DFT results

SnSe2 [Fd-3m] by HSE06 => ρ 5.644 g/cm³, mean NN distance 2.710 Å, lattice parameter along the a axis 10.92 Å, average distance between Se and its 3 nearest neighbours 2.710 Å [measured: SnSe2 (trigonal, P-3m1): density 6.01 g/cm³]
Sn$_{2}$SSe$_{2}$Te [P3m1] by rev-vdW-DF2 (remark: without LO-TO splitting) => highest-frequency Γ mode without LO–TO splitting 269 cm^-1
Cd4Se3O [P-43m] by PET-OMat-S (machine-learned potential) => polycrystalline transverse sound velocity 1.561 km/s, θ$_{D}$ from the mean sound velocity 176.9 K
NaBaSF [P4/nmm], uniaxial [001] strain of +3.6%, laterally clamped by r2SCAN => static k value 12
InGaBi$_{2}$S$_{2}$ (indium gallium bismuth sulfide) [Cm] by r2SCAN+D3(BJ) => ρ 6.455 g/cm³, mean NN distance 2.541 Å, average distance between In and its 4 nearest neighbours 2.638 Å, average distance between Ga and its 4 nearest neighbours 2.475 Å
K2AgRhF6 [Fm-3m] by r2SCAN (remark: without LO-TO splitting) => highest-frequency Γ mode without LO–TO splitting 524 cm^-1
TiNiCuZn intermetallic [F$\bar{4}$3m] by HSE06 (remark: doubtful: it includes the strain energy of another functional's geometry) => E$_{form}$ -0.2 eV atom⁻¹
SrSn$_{2}$Te$_{3}$ (strontium tin telluride) [P$\bar{3}$m1] by PBEsol => atomic volume 33 A^3/atom